Calculated properties

YPdF5 (P-1) | r2SCAN | elastic tensor component C44: 28.8 GPa | elastic tensor component C55: 20.3 GPa | elastic tensor component C66: 6.9 GPa | elastic tensor component C14: 6.5 GPa | elastic tensor component C15: -5.4 GPa | elastic tensor component C16: -0.4 GPa